Relaxed structures from a DFT study of the MnP-type NiSi(010) / 7 atomic planes of N-terminated rock-salt TaN(111) / MnP-type NiSi(010) junction

They can include metastable forms and reference structures, such as a clean host or a free molecule. Learned potentials proposed many of the starting structures, and made any amorphous part.

The stack (N40Ni84Si84Ta30), relaxed in r2SCAN under constraints:
238
Lattice="5.5084 0 0 0 15.4037 0 0 0 45" pbc="T T F"
Si 3.19 0.103 5.958
Ni 5.377 0.978 5.958
Si 1.372 2.67 5.958
Ni 4.693 3.545 5.958
Si 3.19 5.237 5.958
Ni 5.377 6.113 5.958
Si 1.372 7.805 5.958
Ni 4.693 8.68 5.958
Si 3.19 10.372 5.958
Ni 5.377 11.247 5.958
Si 1.372 12.939 5.958
Ni 4.693 13.814 5.958
Ni 1.939 1.059 7.637
Si 4.126 1.934 7.637
Ni 2.623 3.626 7.637
Si 0.436 4.501 7.637
Ni 1.939 6.194 7.637
Si 4.126 7.069 7.637
Ni 2.623 8.761 7.637
Si 0.436 9.636 7.637
Ni 1.939 11.328 7.637
Si 4.126 12.203 7.637
Ni 2.623 13.896 7.637
Si 0.436 14.771 7.637
Si 3.19 0.103 9.315
Ni 5.377 0.978 9.315
Si 1.372 2.67 9.315
Ni 4.693 3.545 9.315
Si 3.19 5.237 9.315
Ni 5.377 6.113 9.315
Si 1.372 7.805 9.315
Ni 4.693 8.68 9.315
Si 3.19 10.372 9.315
Ni 5.377 11.247 9.315
Si 1.372 12.939 9.315
Ni 4.693 13.814 9.315
Si 0.471 4.569 10.941
Ni 1.935 1.049 10.983
Si 4.107 1.945 10.962
Ni 2.625 3.676 10.975
Ni 1.945 6.262 10.97
Si 4.132 7.108 10.979
Ni 2.603 8.776 11.022
Si 0.418 9.612 11.023
Ni 1.942 11.292 11.021
Si 4.127 12.132 11.01
Ni 2.622 13.836 10.995
Si 0.451 14.73 10.987
Ni 4.687 3.645 12.528
Si 3.27 0.054 12.562
Ni 5.396 0.972 12.596
Si 1.3 2.735 12.558
Si 3.201 5.401 12.644
Ni 4.684 13.722 12.629
Ni 5.385 6.164 12.658
Ni 4.699 8.644 12.728
Ni 5.335 11.168 12.723
Si 1.376 12.838 12.707
Si 1.415 7.807 12.777
Si 3.156 10.287 12.766
Ni 1.993 1.056 14.08
Ni 2.685 3.741 14.06
Si 4.098 2.062 14.153
Si 0.498 14.749 14.171
Ni 2.626 13.935 14.312
Si 0.249 4.669 14.391
Ni 1.89 11.17 14.438
Si 4.04 12.144 14.441
Ni 1.974 6.144 14.498
Si 4.162 7.079 14.485
Si 0.323 9.563 14.54
Ni 2.541 8.662 14.594
Si 1.339 2.723 15.401
Ni 5.47 0.995 15.514
Si 1.134 12.828 15.655
Ni 4.648 13.949 15.738
Si 3.35 0.421 15.869
Ni 4.771 3.394 15.988
Si 2.956 4.827 16.141
Ni 5.156 11.189 16.111
Ni 5.029 5.947 16.201
Si 1.369 7.492 16.219
Ni 4.76 8.548 16.21
Si 3.038 10.225 16.228
Ta 1.3 14.709 17.296
N 2.649 0.874 17.502
N 2.302 4.457 17.79
Ta 1.452 2.549 17.868
N 2.051 7.311 17.899
N 2.376 10.292 17.901
N 5.018 2.665 17.999
N 5.035 5.701 18.133
N 4.99 8.767 18.127
N 5.045 11.789 18.096
N 2.287 13.276 18.125
N 5.088 14.863 18.152
Ta 3.91 7.234 18.713
Ta 4.09 13.354 18.932
Ta 1.29 8.958 19.105
Ta 4.181 1.148 19.21
Ta 4.077 4.035 19.187
Ta 1.224 5.659 19.158
Ta 4.099 10.315 19.241
Ta 1.324 11.73 19.188
N 2.55 2.584 19.652
N 3.206 5.748 20.264
N 3.158 8.606 20.298
N 0.364 1.033 20.447
N 0.341 4.244 20.446
N 0.413 7.214 20.413
N 3.217 11.995 20.372
N 3.271 14.971 20.386
N 0.254 10.122 20.518
N 0.362 13.276 20.456
Ta 2.242 1.233 21.316
Ta 2.332 4.001 21.423
Ta 4.92 2.626 21.534
Ta 2.179 10.341 21.487
Ta 2.212 13.482 21.544
Ta 4.998 11.702 21.648
Ta 2.293 7.153 21.659
Ta 5.035 14.842 21.706
Ta 4.881 5.778 21.77
Ta 4.972 8.547 21.877
N 1.364 5.536 22.747
N 1.341 8.747 22.746
N 1.343 11.907 22.737
N 1.451 15.062 22.675
N 1.291 2.565 22.78
N 3.942 10.212 22.807
N 3.995 13.189 22.821
N 4.055 1.173 22.896
N 4.007 4.032 22.929
N 4.663 7.196 23.542
Ta 0.481 4.12 24.035
Ta 3.136 5.745 24.007
Ta 3.032 8.632 23.983
Ta 0.381 13.453 24.004
Ta 3.114 14.868 23.953
Ta 0.414 0.821 24.088
Ta 3.124 11.829 24.26
Ta 3.303 2.546 24.48
N 2.125 10.32 25.043
N 2.223 1.013 25.066
N 2.178 4.079 25.06
N 4.927 11.907 25.067
N 2.168 13.394 25.097
N 2.196 7.114 25.194
N 5.162 2.468 25.294
Ta 0.253 7.231 25.325
N 4.837 14.89 25.292
N 4.911 5.322 25.404
N 4.564 8.905 25.691
Ta 0.405 10.475 25.896
Ni 2.453 1.231 26.983
Si 0.336 2.287 26.974
Ni 2.184 3.832 26.992
Si 4.175 14.958 26.965
Si 4.257 4.952 27.053
Ni 2.058 13.993 27.082
Ni 2.442 6.385 27.205
Si 3.864 9.358 27.324
Ni 2.566 11.233 27.453
Si 0.571 12.355 27.538
Ni 1.743 8.784 27.679
Si 0.366 7.056 27.792
Ni 4.673 1.117 28.599
Si 1.382 0.216 28.654
Si 3.052 2.7 28.708
Ni 5.24 3.635 28.695
Si 1.456 5.11 28.802
Si 3.173 13.037 28.753
Ni 5.324 14.012 28.755
Ni 4.588 11.248 28.882
Si 3.116 7.717 29.041
Si 1.208 10.434 29.022
Ni 4.529 6.038 29.134
Ni 5.22 8.723 29.113
Si 0.29 1.972 30.416
Si 4.058 14.896 30.427
Ni 2.514 1.135 30.465
Ni 1.828 3.615 30.536
Si 4.013 4.377 30.55
Si 0.33 12.345 30.486
Ni 1.879 14.014 30.47
Si 0.406 7.044 30.636
Ni 1.817 8.807 30.597
Si 3.944 9.725 30.632
Ni 2.529 11.46 30.565
Ni 2.527 6.134 30.665
Si 1.288 0.167 32.17
Ni 4.61 1.003 32.172
Si 3.081 2.671 32.215
Ni 5.268 3.517 32.224
Ni 4.589 6.103 32.219
Si 3.107 7.833 32.232
Ni 5.279 8.73 32.21
Si 1.254 10.453 32.207
Ni 4.592 11.346 32.198
Si 3.087 13.051 32.184
Ni 5.272 13.891 32.172
Si 1.234 5.209 32.252
Ni 2.521 1.098 33.878
Si 0.334 1.973 33.878
Ni 1.837 3.666 33.878
Si 4.024 4.541 33.878
Ni 2.521 6.233 33.878
Si 0.334 7.108 33.878
Ni 1.837 8.8 33.878
Si 4.024 9.675 33.878
Ni 2.521 11.367 33.878
Si 0.334 12.243 33.878
Ni 1.837 13.935 33.878
Si 4.024 14.81 33.878
Si 1.269 0.142 35.556
Ni 4.591 1.017 35.556
Si 3.088 2.709 35.556
Ni 5.275 3.584 35.556
Si 1.269 5.277 35.556
Ni 4.591 6.152 35.556
Si 3.088 7.844 35.556
Ni 5.275 8.719 35.556
Si 1.269 10.411 35.556
Ni 4.591 11.286 35.556
Si 3.088 12.979 35.556
Ni 5.275 13.854 35.556
Ni 2.521 1.098 37.235
Si 0.334 1.973 37.235
Ni 1.837 3.666 37.235
Si 4.024 4.541 37.235
Ni 2.521 6.233 37.235
Si 0.334 7.108 37.235
Ni 1.837 8.8 37.235
Si 4.024 9.675 37.235
Ni 2.521 11.367 37.235
Si 0.334 12.243 37.235
Ni 1.837 13.935 37.235
Si 4.024 14.81 37.235

The stack (N40Ni84Si84Ta30), relaxed in r2SCAN under constraints:
238
Lattice="5.5084 0 0 0 15.4037 0 0 0 45" pbc="T T F"
Si 3.19 0.103 5.958
Ni 5.377 0.978 5.958
Si 1.372 2.67 5.958
Ni 4.693 3.545 5.958
Si 3.19 5.237 5.958
Ni 5.377 6.113 5.958
Si 1.372 7.805 5.958
Ni 4.693 8.68 5.958
Si 3.19 10.372 5.958
Ni 5.377 11.247 5.958
Si 1.372 12.939 5.958
Ni 4.693 13.814 5.958
Ni 1.939 1.059 7.637
Si 4.126 1.934 7.637
Ni 2.623 3.626 7.637
Si 0.436 4.501 7.637
Ni 1.939 6.194 7.637
Si 4.126 7.069 7.637
Ni 2.623 8.761 7.637
Si 0.436 9.636 7.637
Ni 1.939 11.328 7.637
Si 4.126 12.203 7.637
Ni 2.623 13.896 7.637
Si 0.436 14.771 7.637
Si 3.19 0.103 9.315
Ni 5.377 0.978 9.315
Si 1.372 2.67 9.315
Ni 4.693 3.545 9.315
Si 3.19 5.237 9.315
Ni 5.377 6.113 9.315
Si 1.372 7.805 9.315
Ni 4.693 8.68 9.315
Si 3.19 10.372 9.315
Ni 5.377 11.247 9.315
Si 1.372 12.939 9.315
Ni 4.693 13.814 9.315
Si 0.475 4.567 10.939
Ni 1.933 1.043 10.986
Si 4.105 1.937 10.963
Ni 2.625 3.671 10.981
Ni 1.946 6.262 10.965
Si 4.133 7.112 10.977
Ni 2.605 8.78 11.022
Si 0.418 9.62 11.025
Ni 1.944 11.297 11.03
Si 4.129 12.123 11.011
Ni 2.621 13.832 10.997
Si 0.456 14.724 10.977
Ni 4.689 3.641 12.52
Si 3.264 0.039 12.562
Ni 5.39 0.946 12.593
Si 1.29 2.718 12.552
Si 3.209 5.407 12.635
Ni 5.392 6.166 12.65
Ni 4.688 13.72 12.609
Ni 4.703 8.648 12.727
Ni 5.336 11.179 12.743
Si 1.382 12.848 12.732
Si 1.421 7.81 12.775
Si 3.164 10.291 12.77
Ni 2.689 3.74 14.033
Ni 1.974 1.031 14.068
Si 4.091 2.052 14.139
Si 0.447 14.723 14.22
Si 0.262 4.668 14.374
Ni 1.902 11.162 14.441
Ni 2.634 13.948 14.352
Ni 1.981 6.142 14.49
Si 4.172 7.077 14.48
Si 0.328 9.556 14.539
Si 4.064 12.194 14.475
Ni 2.547 8.656 14.597
Si 1.351 2.718 15.374
Ni 5.455 1.012 15.517
Si 1.127 12.797 15.657
Si 3.327 0.422 15.841
Ni 4.648 13.979 15.936
Ni 4.784 3.4 15.961
Si 2.966 4.815 16.12
Ni 5.146 11.164 16.123
Ni 5.038 5.939 16.194
Si 1.385 7.477 16.223
Ni 4.778 8.53 16.213
Si 3.028 10.208 16.239
Ta 1.38 14.621 17.306
N 2.651 0.849 17.483
Ta 1.461 2.52 17.835
N 2.326 4.425 17.77
N 2.077 7.277 17.891
N 2.397 10.248 17.921
N 5.025 2.613 17.959
N 5.068 14.765 18.004
N 5.067 5.645 18.12
N 5.032 8.7 18.135
N 5.057 11.748 18.096
N 2.292 13.208 18.193
Ta 3.942 7.161 18.683
Ta 4.114 13.344 18.954
Ta 1.274 5.613 19.148
Ta 4.186 1.088 19.152
Ta 4.099 3.972 19.15
Ta 1.345 8.895 19.163
Ta 4.176 10.262 19.164
Ta 1.32 11.66 19.222
N 2.57 2.526 19.611
N 3.206 5.737 20.251
N 3.218 8.579 20.311
N 0.389 0.947 20.369
N 0.355 4.188 20.406
N 0.453 7.167 20.427
N 3.313 11.846 20.393
N 0.363 13.23 20.405
N 3.313 14.858 20.385
N 0.243 10.08 20.556
Ta 2.26 1.136 21.25
Ta 2.358 3.941 21.375
Ta 4.949 2.55 21.476
Ta 2.21 10.255 21.494
Ta 2.167 13.258 21.566
Ta 4.872 5.725 21.72
Ta 2.284 7.17 21.706
Ta 5.098 11.699 21.742
Ta 5.092 14.777 21.674
Ta 4.877 8.497 21.823
N 1.519 14.969 22.613
N 1.337 2.484 22.703
N 1.38 5.479 22.709
N 4.105 1.118 22.833
N 4.042 3.963 22.872
N 1.33 8.701 22.866
N 3.962 10.227 22.914
N 1.492 11.787 22.906
N 4.058 13.121 22.862
N 4.686 7.089 23.475
Ta 3.22 14.82 23.868
Ta 0.482 0.786 24.025
Ta 0.521 4.038 23.987
Ta 3.159 5.654 23.959
Ta 0.475 13.457 24.03
Ta 3.183 8.57 24.085
Ta 0.467 10.272 24.052
Ta 3.357 2.471 24.423
Ta 3.302 11.766 24.455
N 2.28 0.951 24.996
N 2.21 3.994 25.003
N 2.282 13.383 25.046
N 5.205 2.394 25.243
Ta 0.348 7.125 25.206
N 2.3 7.054 25.208
N 2.244 10.251 25.177
N 4.877 14.864 25.238
N 4.952 5.236 25.343
N 5.186 11.874 25.305
N 4.852 8.936 25.465
Ni 2.482 1.102 26.923
Si 0.38 2.166 26.912
Ni 2.195 3.725 26.925
Ni 2.003 13.759 26.945
Si 4.159 14.847 26.882
Si 4.286 4.837 26.98
Ni 2.53 11.104 26.991
Si 0.361 12.087 26.951
Ni 2.501 6.273 27.138
Si 4.171 9.415 27.091
Ni 1.957 8.71 27.372
Si 0.425 7.044 27.665
Si 1.333 0.019 28.492
Ni 4.672 0.977 28.506
Ni 5.34 13.734 28.512
Si 3.12 2.61 28.595
Ni 5.302 3.538 28.604
Ni 4.631 11.155 28.632
Si 3.16 12.823 28.555
Si 1.444 5.057 28.693
Si 1.312 10.387 28.723
Si 3.212 7.726 28.843
Ni 4.574 5.982 28.986
Ni 5.351 8.708 28.955
Si 4.115 14.725 30.226
Ni 2.558 0.981 30.269
Si 0.355 1.842 30.27
Si 0.35 12.197 30.306
Ni 1.915 13.856 30.262
Ni 1.87 3.511 30.388
Si 4.042 4.304 30.403
Si 4.007 9.657 30.448
Ni 2.549 11.346 30.392
Ni 2.573 6.073 30.488
Si 0.474 6.993 30.465
Ni 1.897 8.752 30.456
Si 1.342 0.032 31.985
Ni 4.658 0.879 31.997
Si 3.132 2.545 32.034
Ni 4.64 6.017 32.025
Ni 5.33 8.639 32.03
Si 1.291 10.364 32.047
Ni 4.626 11.238 32.042
Si 3.123 12.941 32.006
Ni 5.314 13.769 31.994
Ni 5.315 3.417 32.055
Si 1.285 5.12 32.074
Si 3.164 7.745 32.063
Ni 2.567 0.994 33.704
Si 0.38 1.869 33.704
Ni 1.883 3.562 33.704
Si 4.07 4.437 33.704
Ni 2.567 6.129 33.704
Si 0.38 7.004 33.704
Ni 1.883 8.696 33.704
Si 4.07 9.571 33.704
Ni 2.567 11.263 33.704
Si 0.38 12.139 33.704
Ni 1.883 13.831 33.704
Si 4.07 14.706 33.704
Si 1.315 0.038 35.382
Ni 4.637 0.913 35.382
Si 3.134 2.605 35.382
Ni 5.321 3.48 35.382
Si 1.315 5.173 35.382
Ni 4.637 6.048 35.382
Si 3.134 7.74 35.382
Ni 5.321 8.615 35.382
Si 1.315 10.307 35.382
Ni 4.637 11.182 35.382
Si 3.134 12.875 35.382
Ni 5.321 13.75 35.382
Ni 2.567 0.994 37.061
Si 0.38 1.869 37.061
Ni 1.883 3.562 37.061
Si 4.07 4.437 37.061
Ni 2.567 6.129 37.061
Si 0.38 7.004 37.061
Ni 1.883 8.696 37.061
Si 4.07 9.571 37.061
Ni 2.567 11.263 37.061
Si 0.38 12.139 37.061
Ni 1.883 13.831 37.061
Si 4.07 14.706 37.061

The stack (N40Ni84Si84Ta30), relaxed in r2SCAN under constraints:
238
Lattice="5.5084 0 0 0 15.4037 0 0 0 45" pbc="T T F"
Si 3.19 0.103 5.958
Ni 5.377 0.978 5.958
Si 1.372 2.67 5.958
Ni 4.693 3.545 5.958
Si 3.19 5.237 5.958
Ni 5.377 6.113 5.958
Si 1.372 7.805 5.958
Ni 4.693 8.68 5.958
Si 3.19 10.372 5.958
Ni 5.377 11.247 5.958
Si 1.372 12.939 5.958
Ni 4.693 13.814 5.958
Ni 1.939 1.059 7.637
Si 4.126 1.934 7.637
Ni 2.623 3.626 7.637
Si 0.436 4.501 7.637
Ni 1.939 6.194 7.637
Si 4.126 7.069 7.637
Ni 2.623 8.761 7.637
Si 0.436 9.636 7.637
Ni 1.939 11.328 7.637
Si 4.126 12.203 7.637
Ni 2.623 13.896 7.637
Si 0.436 14.771 7.637
Si 3.19 0.103 9.315
Ni 5.377 0.978 9.315
Si 1.372 2.67 9.315
Ni 4.693 3.545 9.315
Si 3.19 5.237 9.315
Ni 5.377 6.113 9.315
Si 1.372 7.805 9.315
Ni 4.693 8.68 9.315
Si 3.19 10.372 9.315
Ni 5.377 11.247 9.315
Si 1.372 12.939 9.315
Ni 4.693 13.814 9.315
Si 0.468 4.558 10.942
Ni 1.931 1.033 10.99
Si 4.097 1.929 10.956
Ni 2.619 3.659 10.991
Ni 1.946 6.259 10.964
Si 4.129 7.13 10.985
Ni 2.602 8.796 11.024
Si 0.411 9.639 11.032
Ni 1.946 11.307 11.024
Si 4.137 12.136 11.012
Ni 2.634 13.838 10.978
Si 0.459 14.713 10.973
Si 1.274 2.685 12.549
Ni 4.684 3.607 12.523
Si 3.258 0.015 12.568
Ni 5.366 0.923 12.565
Si 3.219 5.376 12.615
Ni 5.391 6.167 12.633
Ni 4.713 13.727 12.63
Ni 4.702 8.693 12.749
Si 1.402 12.874 12.712
Si 1.397 7.837 12.753
Si 3.146 10.351 12.796
Ni 5.348 11.217 12.751
Ni 2.68 3.697 14.028
Ni 1.912 0.97 14.057
Si 4.043 1.96 14.159
Si 0.313 4.612 14.32
Si 0.452 14.689 14.289
Ni 1.955 6.139 14.409
Si 4.139 7.072 14.428
Ni 2.637 13.919 14.376
Ni 2.586 8.703 14.523
Si 0.41 9.656 14.53
Ni 1.923 11.331 14.516
Si 4.101 12.246 14.461
Si 1.337 2.628 15.36
Ni 5.303 0.972 15.609
Si 3.092 0.261 15.919
Ni 4.765 3.399 15.873
Si 2.983 4.841 16.03
Si 1.377 12.981 16.044
Ni 4.729 13.982 16.024
Ni 5.068 5.951 16.092
Si 1.374 7.505 16.103
Ni 4.78 8.57 16.114
Ni 5.245 11.319 16.078
Si 3.105 10.226 16.165
N 2.388 0.712 17.55
N 2.321 4.42 17.667
N 2.063 13.191 17.694
Ta 1.387 2.541 17.818
N 4.938 2.59 17.792
N 2.07 7.271 17.759
N 2.426 10.217 17.832
N 5.057 14.798 17.855
N 5.08 5.648 18.015
N 5.063 8.703 18.036
N 5.059 11.673 17.993
Ta 3.942 7.181 18.521
Ta 3.952 13.267 18.45
Ta 1.291 14.822 18.945
Ta 4.076 1.092 18.958
Ta 4.104 3.995 19.045
Ta 1.272 5.619 19.029
Ta 1.344 8.857 19.043
Ta 1.315 11.603 19.008
Ta 4.162 10.222 19.191
N 2.565 2.568 19.549
N 3.226 14.714 20.018
N 0.4 0.95 20.132
N 3.219 5.734 20.128
N 3.218 11.972 20.09
N 3.252 8.509 20.165
N 0.437 13.304 20.194
N 0.376 4.177 20.287
N 0.49 7.174 20.336
N 0.402 10.116 20.477
Ta 2.359 1.135 21.189
Ta 4.954 2.501 21.294
Ta 2.395 3.951 21.279
Ta 2.386 10.274 21.429
Ta 4.983 11.766 21.405
Ta 4.909 14.805 21.445
Ta 2.32 13.309 21.472
Ta 4.901 5.723 21.597
Ta 2.342 7.173 21.582
Ta 4.937 8.537 21.689
N 1.386 14.958 22.399
N 1.298 2.499 22.539
N 1.412 5.496 22.588
N 4.045 1.166 22.711
N 4.077 3.939 22.748
N 1.39 8.724 22.743
N 1.355 11.775 22.686
N 4.086 13.107 22.784
N 4.068 10.361 22.855
N 4.733 7.104 23.328
Ta 3.137 14.856 23.685
Ta 0.444 0.817 23.832
Ta 0.515 4.055 23.848
Ta 3.192 5.678 23.831
Ta 3.221 8.58 23.919
Ta 0.493 10.255 23.928
Ta 0.472 13.476 23.871
Ta 3.355 2.493 24.355
Ta 3.339 11.808 24.42
N 2.234 0.97 24.839
N 2.216 4.025 24.861
N 2.238 13.405 24.882
N 2.239 10.277 25.021
N 4.87 14.861 25.045
N 5.226 2.403 25.117
Ta 0.4 7.132 25.06
N 2.358 7.083 25.084
N 4.974 5.252 25.21
N 5.229 11.885 25.18
N 4.907 8.961 25.327
Si 4.189 14.851 26.711
Ni 2.515 1.104 26.762
Si 0.413 2.168 26.773
Ni 2.228 3.723 26.783
Si 4.313 4.833 26.846
Ni 2.564 11.095 26.849
Si 0.407 12.096 26.829
Ni 2.048 13.758 26.796
Ni 2.53 6.274 27.003
Si 4.203 9.413 26.957
Ni 1.992 8.702 27.266
Si 0.45 7.045 27.517
Si 1.375 0.017 28.345
Ni 4.708 0.97 28.353
Si 3.156 2.601 28.448
Si 3.193 12.83 28.413
Ni 5.371 13.745 28.36
Ni 5.339 3.534 28.467
Ni 4.657 11.158 28.499
Si 1.473 5.06 28.556
Si 1.335 10.389 28.586
Si 3.252 7.713 28.716
Ni 4.614 5.976 28.848
Ni 5.383 8.704 28.819
Ni 2.593 0.98 30.126
Si 0.389 1.836 30.123
Ni 1.946 13.859 30.124
Si 4.148 14.726 30.079
Ni 1.904 3.506 30.243
Ni 2.581 11.35 30.246
Si 0.383 12.203 30.163
Si 4.075 4.297 30.261
Si 0.512 6.988 30.327
Ni 1.929 8.751 30.311
Si 4.037 9.658 30.307
Ni 2.611 6.066 30.352
Si 1.375 0.034 31.843
Ni 4.692 0.877 31.852
Si 3.165 2.543 31.891
Ni 5.349 3.414 31.912
Si 1.318 5.115 31.933
Ni 4.675 6.014 31.885
Si 3.197 7.745 31.919
Ni 5.363 8.64 31.885
Si 1.327 10.364 31.903
Ni 4.66 11.239 31.898
Si 3.157 12.941 31.864
Ni 5.348 13.77 31.851
Ni 2.601 0.993 33.561
Si 0.414 1.868 33.561
Ni 1.917 3.561 33.561
Si 4.104 4.436 33.561
Ni 2.601 6.128 33.561
Si 0.414 7.003 33.561
Ni 1.917 8.695 33.561
Si 4.104 9.57 33.561
Ni 2.601 11.262 33.561
Si 0.414 12.138 33.561
Ni 1.917 13.83 33.561
Si 4.104 14.705 33.561
Si 1.349 0.037 35.239
Ni 4.671 0.912 35.239
Si 3.168 2.604 35.239
Ni 5.355 3.479 35.239
Si 1.349 5.172 35.239
Ni 4.671 6.047 35.239
Si 3.168 7.739 35.239
Ni 5.355 8.614 35.239
Si 1.349 10.306 35.239
Ni 4.671 11.181 35.239
Si 3.168 12.874 35.239
Ni 5.355 13.749 35.239
Ni 2.601 0.993 36.918
Si 0.414 1.868 36.918
Ni 1.917 3.561 36.918
Si 4.104 4.436 36.918
Ni 2.601 6.128 36.918
Si 0.414 7.003 36.918
Ni 1.917 8.695 36.918
Si 4.104 9.57 36.918
Ni 2.601 11.262 36.918
Si 0.414 12.138 36.918
Ni 1.917 13.83 36.918
Si 4.104 14.705 36.918
